First-principles data

Y2ZnAl2 (C2/m) by DFT-r2SCAN → elastic constant C$_{44}$ 68.1 GPa, elastic constant C$_{55}$ 45.5 GPa, elastic constant C$_{66}$ 55.3 GPa, elastic constant C$_{15}$ 4.4 GPa, elastic constant C$_{25}$ 0.1 GPa, elastic constant C$_{35}$ 2.1 GPa
SrRuSi$_{2}$ (strontium ruthenium silicide) (P2$_{1}$/m, no. 11) by DFT-r2SCAN → elastic constant C$_{44}$ 63.8 GPa, elastic constant C$_{55}$ 54.4 GPa, elastic constant C$_{66}$ 68.2 GPa, elastic constant C$_{15}$ -6.3 GPa, elastic constant C$_{25}$ 14.7 GPa, elastic constant C$_{35}$ -11.1 GPa
Ca-Au-Zn compound Ca$_{2}$Au$_{3}$Zn$_{2}$ (C2/m, no. 12) by DFT-r2SCAN → elastic constant C$_{46}$ -6.2 GPa
LaPtAu (C2/m) by DFT-r2SCAN → elastic constant C$_{11}$ 129 GPa, elastic constant C$_{12}$ 84.2 GPa, elastic constant C$_{13}$ 89.3 GPa, elastic constant C$_{22}$ 137 GPa, elastic constant C$_{23}$ 102 GPa, elastic constant C$_{33}$ 113 GPa
MnIn2Cr2S6 (C2/m) by DFT-r2SCAN → elastic constant C$_{46}$ 11.2 GPa
Ba$_{6}$BiSe$_{4}$ (barium bismuth selenide) (Cmcm, no. 63) by r2SCAN+rVV10 → elastic constant C$_{44}$ 13.9 GPa, elastic constant C$_{55}$ 19.0 GPa, elastic constant C$_{66}$ 28.1 GPa
La$_{2}$NiTiS$_{5}$ (lanthanum nickel titanium sulfide) (Cmc2$_{1}$, no. 36) by DFT-r2SCAN → elastic constant C$_{44}$ 29.5 GPa, elastic constant C$_{55}$ 53.5 GPa, elastic constant C$_{66}$ 43.9 GPa
C$_{8}$H$_{24}$FeN$_{2}$Se$_{10}$Sn$_{4}$ (I$\bar{4}$, no. 82) by r2SCAN+rVV10 → elastic constant C$_{11}$ 23.9 GPa, elastic constant C$_{12}$ 7.0 GPa, elastic constant C$_{13}$ 12.5 GPa, elastic constant C$_{33}$ 19.9 GPa, elastic constant C$_{44}$ 10.9 GPa, elastic constant C$_{66}$ 7.3 GPa